First-principles data

Calculations on the (010) surface of rubidium aluminate [#33] (thickness t = 11.9 Å) with SevenNet-0 (machine-learned potential) yield a surface energy γ of 1.1 J/m². With PET-OMAD-S (machine-learned potential), we obtain for the (100) surface of PbGeSSe [#31] (thickness t = 8.0 Å) a surface energy γ of 0.3 J/m². With PBE+D3(BJ), we obtain for the (0001) surface of CaMg2Sb2 [#164] (thickness t = 14.9 Å) (remark: doubtful: it includes the strain energy of another functional's geometry) a surface energy γ of 0.7 J/m². Calculations on the (010) surface of double perovskite LiLa2RuO6 (thickness t = 11.6 Å) with r²SCAN+D3(BJ)-ATM (remark: not the ground state; doubtful: it includes the strain energy of another functional's geometry) yield a surface energy γ of 1.4 J/m².